First-principles data

wet chemical oxidation of the In-As bond in InAs (cluster model In(OH)2(H2O)-AsH2) by aqueous H2O2, stepwise oxidation, etchant concentration 1 mol/L, no extra explicit H2O
functional: LC-ωPBE-D3(BJ)/SMD//B3LYP-D4
remark: this method missed its lab check; includes the metal's uptake of water; the metal may hold too few waters
Gibbs energy of the reactant complex relative to the separated reactants (25 °C): 7.2 kJ/mol
Gibbs energy of the first transition state relative to the separated reactants (As-O forms, O-O breaks and H transfer, 25 °C): 145.7 kJ/mol
Gibbs energy of the first intermediate relative to the separated reactants (with the bond whole and no new group other than water on the metal after the oxidant has split, 25 °C): -245.0 kJ/mol
Gibbs energy of the second intermediate relative to the separated reactants (with the bond whole and no new group other than water on the metal after the oxidant has split, 25 °C): -268.0 kJ/mol
Gibbs energy of the third transition state relative to the separated reactants (In-O forms, 25 °C): -252.2 kJ/mol
Gibbs energy of the third intermediate relative to the separated reactants (with the bond whole and a new group other than water on the metal after the oxidant has split, 25 °C): -260.1 kJ/mol